compound & symmetry & theory & result \\
\hline
Ag7Se2S2 & Cm & r²SCAN & electric field gradient Vzz at S 3.31 ×10²¹ V/m²; quadrupole asymmetry parameter for sulfur 0.82; abs(CQ) for S 5.55 MHz; maximum sulfur nuclear quadrupole resonance (NQR) frequency 3.07 MHz \\
Na2Fe(SO4)F3 & P2_1/m & r²SCAN+U & electric field gradient Vzz at Fe 4.49 ×10²¹ V/m²; quadrupole asymmetry parameter for iron 0.88; electric field gradient Vzz at S -3.28 ×10²¹ V/m²; quadrupole asymmetry parameter for sulfur 0.97; abs(CQ) for S 5.51 MHz; maximum sulfur nuclear quadrupole resonance (NQR) frequency 3.16 MHz \\
Ca2Rh4PdAs3 & P-4m2 & r²SCAN & electric field gradient Vzz at Ca -1.05 ×10²¹ V/m²; quadrupole asymmetry parameter for calcium 0.83; abs(CQ) for Ca 1.03 MHz; maximum calcium nuclear quadrupole resonance (NQR) frequency 0.205 MHz \\
NiCu3Al2 & Cmmm & r²SCAN & electric field gradient Vzz at Ni -3.20 ×10²¹ V/m²; quadrupole asymmetry parameter for nickel 0.51; abs(CQ) for Ni 12.5 MHz; maximum nickel nuclear quadrupole resonance (NQR) frequency 6.54 MHz; electric field gradient Vzz at Al -0.40 ×10²¹ V/m²; quadrupole asymmetry parameter for aluminum 0.23 \\
HfFeRuGa & I-4m2 & r²SCAN & electric field gradient Vzz at Ru 0.25 ×10²¹ V/m²; quadrupole asymmetry parameter for ruthenium 0.00; abs(CQ) for Ru 2.81 MHz; maximum ruthenium nuclear quadrupole resonance (NQR) frequency 0.842 MHz; electric field gradient Vzz at Ga 0.24 ×10²¹ V/m²; quadrupole asymmetry parameter for gallium 0.47 \\
hexagonal InGaO3 & P6_3/mmc & r²SCAN & electric field gradient Vzz at In 8.24 ×10²¹ V/m²; quadrupole asymmetry parameter for indium 0.00; abs(CQ) for In 154 MHz; maximum indium nuclear quadrupole resonance (NQR) frequency 25.6 MHz; electric field gradient Vzz at Ga -4.36 ×10²¹ V/m²; quadrupole asymmetry parameter for gallium 0.00 \\
HfCuGe & Pnma & r²SCAN & electric field gradient Vzz at Hf -9.79 ×10²¹ V/m²; quadrupole asymmetry parameter for hafnium 0.56; abs(CQ) for Hf 798 MHz; maximum hafnium nuclear quadrupole resonance (NQR) frequency 165 MHz; electric field gradient Vzz at Cu 1.50 ×10²¹ V/m²; quadrupole asymmetry parameter for copper 0.66 \\
HfAu4Zn5 & P4/mmm & r²SCAN & electric field gradient Vzz at Hf 11.4 ×10²¹ V/m²; quadrupole asymmetry parameter for hafnium 0.00; abs(CQ) for Hf 930 MHz; maximum hafnium nuclear quadrupole resonance (NQR) frequency 199 MHz \\
Sc8CoZn2 & C2/m & r²SCAN & electric field gradient Vzz at Co -2.73 ×10²¹ V/m²; quadrupole asymmetry parameter for cobalt 0.27; abs(CQ) for Co 27.7 MHz; maximum cobalt nuclear quadrupole resonance (NQR) frequency 5.89 MHz; electric field gradient Vzz at Zn -4.29 ×10²¹ V/m²; quadrupole asymmetry parameter for zinc 0.45 \\
Ca6N3Br2Cl & P-3m1 & r²SCAN & electric field gradient Vzz at Br 10.3 ×10²¹ V/m²; quadrupole asymmetry parameter for bromine 0.00; abs(CQ) for Br 76.7 MHz; maximum bromine nuclear quadrupole resonance (NQR) frequency 38.4 MHz; electric field gradient Vzz at Cl 2.30 ×10²¹ V/m²; quadrupole asymmetry parameter for chlorine 0.00 \\
Ca3ZnIn & Cmcm & r²SCAN & electric field gradient Vzz at Zn -0.54 ×10²¹ V/m²; quadrupole asymmetry parameter for zinc 0.04; abs(CQ) for Zn 1.60 MHz; maximum zinc nuclear quadrupole resonance (NQR) frequency 0.479 MHz; electric field gradient Vzz at In 2.05 ×10²¹ V/m²; quadrupole asymmetry parameter for indium 0.10 \\
C13H24OS2 & P2_1 & r²SCAN+rVV10 & electric field gradient Vzz at O 15.6 ×10²¹ V/m²; quadrupole asymmetry parameter for oxygen 0.31; abs(CQ) for O 9.68 MHz; maximum oxygen nuclear quadrupole resonance (NQR) frequency 2.85 MHz \\
LaFe2Al9 & P6/mmm & r²SCAN & electric field gradient Vzz at La -5.14 ×10²¹ V/m²; quadrupole asymmetry parameter for lanthanum 0.00; abs(CQ) for La 25.6 MHz; maximum lanthanum nuclear quadrupole resonance (NQR) frequency 5.49 MHz; electric field gradient Vzz at Fe 0.72 ×10²¹ V/m²; quadrupole asymmetry parameter for iron 0.00 \\
Ti4Mn2Ga5 & P2/m & r²SCAN & electric field gradient Vzz at Mn 1.90 ×10²¹ V/m²; quadrupole asymmetry parameter for manganese 0.54; abs(CQ) for Mn 15.1 MHz; maximum manganese nuclear quadrupole resonance (NQR) frequency 4.32 MHz \\
KLi4Ag3F12 & Im-3 & r²SCAN & electric field gradient Vzz at K 0.00 ×10²¹ V/m²; electric field gradient Vzz at Li 0.03 ×10²¹ V/m²; electric field gradient Vzz at Ag -14.1 ×10²¹ V/m²; quadrupole asymmetry parameter for silver 0.07; electric field gradient Vzz at F 12.8 ×10²¹ V/m²; quadrupole asymmetry parameter for fluorine 0.18 \\
TlBa2BiO6 & C2/m & r²SCAN & electric field gradient Vzz at Tl 4.29 ×10²¹ V/m²; quadrupole asymmetry parameter for thallium 0.96; electric field gradient Vzz at Ba -5.47 ×10²¹ V/m²; quadrupole asymmetry parameter for barium 0.66; abs(CQ) for Ba 31.2 MHz; maximum barium nuclear quadrupole resonance (NQR) frequency 16.7 MHz \\
YbPtAl & Pnma & r²SCAN & electric field gradient Vzz at Al -1.25 ×10²¹ V/m²; quadrupole asymmetry parameter for aluminum 0.20; abs(CQ) for Al 4.42 MHz; maximum aluminum nuclear quadrupole resonance (NQR) frequency 1.31 MHz \\
CaIrInSn & C2/m & r²SCAN & electric field gradient Vzz at Ca -3.61 ×10²¹ V/m²; quadrupole asymmetry parameter for calcium 0.90; abs(CQ) for Ca 3.56 MHz; maximum calcium nuclear quadrupole resonance (NQR) frequency 0.695 MHz; electric field gradient Vzz at In 10.5 ×10²¹ V/m²; quadrupole asymmetry parameter for indium 0.19 \\
calcium nitride fluoride (Ca2NF) & I4_1/amd & r²SCAN & electric field gradient Vzz at Ca -6.72 ×10²¹ V/m²; quadrupole asymmetry parameter for calcium 0.63; abs(CQ) for Ca 6.63 MHz; maximum calcium nuclear quadrupole resonance (NQR) frequency 1.36 MHz; electric field gradient Vzz at N -0.89 ×10²¹ V/m²; quadrupole asymmetry parameter for nitrogen 0.00 \\
Zr4CuInC2 & P-6m2 & r²SCAN & electric field gradient Vzz at Cu -1.84 ×10²¹ V/m²; quadrupole asymmetry parameter for copper 0.00; abs(CQ) for Cu 9.81 MHz; maximum copper nuclear quadrupole resonance (NQR) frequency 4.90 MHz; electric field gradient Vzz at In -25.7 ×10²¹ V/m²; quadrupole asymmetry parameter for indium 0.00 \\
Ba2Sr3Al6 & P-6m2 & r²SCAN & electric field gradient Vzz at Ba -3.05 ×10²¹ V/m²; quadrupole asymmetry parameter for barium 0.00; abs(CQ) for Ba 17.4 MHz; maximum barium nuclear quadrupole resonance (NQR) frequency 8.70 MHz \\
SrSn2Cl6·5H2O & C2/c & r²SCAN+rVV10 & electric field gradient Vzz at Sr 2.35 ×10²¹ V/m²; quadrupole asymmetry parameter for strontium 0.42; abs(CQ) for Sr 17.3 MHz; maximum strontium nuclear quadrupole resonance (NQR) frequency 2.85 MHz; electric field gradient Vzz at Sn -9.75 ×10²¹ V/m²; quadrupole asymmetry parameter for tin 0.46 \\
calcium hexaboride (CaB6) & Pm-3m & r²SCAN & electric field gradient Vzz at Ca 0.00 ×10²¹ V/m²; electric field gradient Vzz at B -1.24 ×10²¹ V/m²; quadrupole asymmetry parameter for boron 0.00; abs(CQ) for B 1.21 MHz; maximum boron nuclear quadrupole resonance (NQR) frequency 0.607 MHz \\
NaZnCrCl6 & P-31c & r²SCAN+U & electric field gradient Vzz at Cl -11.2 ×10²¹ V/m²; quadrupole asymmetry parameter for chlorine 0.74; abs(CQ) for Cl 22.2 MHz; maximum chlorine nuclear quadrupole resonance (NQR) frequency 12.1 MHz \\
WMoFeB2 & Imm2 & r²SCAN & electric field gradient Vzz at W 2.02 ×10²¹ V/m²; quadrupole asymmetry parameter for tungsten 0.65; electric field gradient Vzz at Mo 1.51 ×10²¹ V/m²; quadrupole asymmetry parameter for molybdenum 0.14; abs(CQ) for Mo 0.802 MHz; maximum molybdenum nuclear quadrupole resonance (NQR) frequency 0.240 MHz \\
Hf2ZrSnN & Cmcm & r²SCAN & electric field gradient Vzz at Hf 11.2 ×10²¹ V/m²; quadrupole asymmetry parameter for hafnium 0.26; abs(CQ) for Hf 909 MHz; maximum hafnium nuclear quadrupole resonance (NQR) frequency 193 MHz; electric field gradient Vzz at Zr 13.2 ×10²¹ V/m²; quadrupole asymmetry parameter for zirconium 0.02 \\
SrZrTiIr2 & I-4m2 & r²SCAN & electric field gradient Vzz at Sr 3.99 ×10²¹ V/m²; quadrupole asymmetry parameter for strontium 0.00; abs(CQ) for Sr 29.4 MHz; maximum strontium nuclear quadrupole resonance (NQR) frequency 4.90 MHz; electric field gradient Vzz at Zr 9.91 ×10²¹ V/m²; quadrupole asymmetry parameter for zirconium 0.00 \\
MnWF6 & R-3 & r²SCAN+U & electric field gradient Vzz at Mn -0.91 ×10²¹ V/m²; quadrupole asymmetry parameter for manganese 0.00; abs(CQ) for Mn 7.25 MHz; maximum manganese nuclear quadrupole resonance (NQR) frequency 2.17 MHz; electric field gradient Vzz at W 32.1 ×10²¹ V/m²; quadrupole asymmetry parameter for tungsten 0.00 \\
LiBiMnF6 & P-31c & r²SCAN+U & electric field gradient Vzz at Li -0.036 ×10²¹ V/m²; quadrupole asymmetry parameter for lithium 0.00; abs(CQ) for Li 0.035 MHz; maximum lithium nuclear quadrupole resonance (NQR) frequency 0.017 MHz; electric field gradient Vzz at Bi -4.35 ×10²¹ V/m²; quadrupole asymmetry parameter for bismuth 0.00 \\
Sc3Ni11Ge4 & P6_3/mmc & r²SCAN & electric field gradient Vzz at Sc 0.77 ×10²¹ V/m²; quadrupole asymmetry parameter for scandium 0.06; abs(CQ) for Sc 4.08 MHz; maximum scandium nuclear quadrupole resonance (NQR) frequency 0.873 MHz \\
C15H13BrO3S & P2_1 & r²SCAN+rVV10 & electric field gradient Vzz at S 15.8 ×10²¹ V/m²; quadrupole asymmetry parameter for sulfur 0.46; abs(CQ) for S 26.5 MHz; maximum sulfur nuclear quadrupole resonance (NQR) frequency 13.7 MHz; electric field gradient Vzz at Br 76.3 ×10²¹ V/m²; quadrupole asymmetry parameter for bromine 0.13 \\
LaMg2Pd4Al & R-3m & r²SCAN & electric field gradient Vzz at La -10.0 ×10²¹ V/m²; quadrupole asymmetry parameter for lanthanum 0.00; abs(CQ) for La 49.9 MHz; maximum lanthanum nuclear quadrupole resonance (NQR) frequency 10.7 MHz; electric field gradient Vzz at Mg 1.14 ×10²¹ V/m²; quadrupole asymmetry parameter for magnesium 0.00 \\